formula, symmetry, theory, result, lab value
intermetallic Ti₄TaRu₅, P4/mmm, r²SCAN, V/N 14.7 Å³/atom, -
potassium thallium copper chloride (KTl₂CuCl₅), I4cm, r²SCAN+U+rVV10, net magnetic moment μ 0.00 μB per atom, -
Na2MgSiSe4, I-4, r²SCAN+rVV10, m_e* 0.26 m₀, -
silver copper indium telluride (AgCuIn₂Te₄), I4̄, r²SCAN+rVV10, electric field gradient V_zz at Te -25.0 ×10²¹ V/m²; Te-site field-gradient asymmetry parameter 0.65, -
Sc4Ir2In5, P2/m, r²SCAN, modulus of elasticity in shear 40.9 GPa; Young's modulus 105 GPa; Poisson ratio (ν) 0.28; crystal density 8.12 g/cc; bulk modulus (K) 80.0 GPa; A_U 0.41, -
calcium tantalum oxide (Ca₃Ta₂O₈), I4₁/a, r²SCAN, elastic constant C11 203 GPa; elastic constant C12 89.1 GPa; elastic constant C13 97.0 GPa; elastic constant C33 199 GPa; elastic constant C44 70.0 GPa; elastic constant C66 65.7 GPa, -
Rb₃CmO₄, P2/c, r²SCAN shifted to the HSE06 gap, calculated absorption onset relative to the band gap 0.04 eV; direct optical absorption onset E_onset at 10 μm⁻¹ 3.05 eV; α_dir(589 nm) 3.1 per μm; maximum theoretical PV efficiency for a 0.5-micrometer-thick absorber (direct absorption only) 26.2 %, -
intermetallic TiFePd₆, P4/mmm, r²SCAN, μ_0M_s 0.46 T; spin polarisation P(E_F) -20 %, -
rubidium molybdenum fluoride (Rb₃MoF₆), P2₁/c, HSE, maximum magnitude of the atomic-sphere moment μ(Mo) 1.76 Bohr magnetons, -
Zr3IrPt2Al3, P-62m, r²SCAN, R(450 nm) 47 %; R(550 nm) 50 %; R(633 nm) 52 %; R(650 nm) 51 %, -
intermetallic Ag₉Zn₂Sn, P4/mmm, r²SCAN, "plasma frequency 6.60 eV; rms Fermi velocity ⟨v_F²⟩^(1/2) 10.4 ×10⁵ m/s; resistivity–mean free path product (ρλ) 12.4 ×10⁻¹⁶ Ω m²; ω_p,min 5.14 eV; largest intraband plasma frequency 7.23 eV; ρλ product along the best axis 10.7 ×10⁻¹⁶ Ω m²", -
LaYSeS, R3m, r²SCAN, imaginary part of the interband dielectric function at 3 eV 2.4; imaginary part of the interband dielectric function at 5 eV 5.3, -
Cu2CoBr5, Cm, r²SCAN+U+rVV10, average atomic basin volume of copper from Bader analysis 15.0 Å³; average atomic basin volume of cobalt from Bader analysis 13.8 Å³; average atomic basin volume of bromine from Bader analysis 35.0 Å³, -
vanadium gallium carbide (V₂GaC), R3m, r²SCAN, modulus of elasticity in shear 133 GPa; Young's modulus 324 GPa; Poisson ratio (ν) 0.21; crystal density 6.49 g/cc; bulk modulus (K) 189 GPa; A_U 0.12, V2GaC (P63/mmc): density 6.39 g/cm³ (theoretical density from lattice parameters)
Na₂BO₂(OH), Pnma, r²SCAN, average atomic basin volume of sodium from Bader analysis 8.5 Å³; average atomic basin volume of hydrogen from Bader analysis 1.3 Å³; average atomic basin volume of boron from Bader analysis 1.7 Å³; average atomic basin volume of oxygen from Bader analysis 17.7 Å³, -
Zr3PdZn2, P4mm, r²SCAN, real part of the dielectric constant at a wavelength of 633 nm 5.2; imaginary part of the relative permittivity at 633 nm 23, -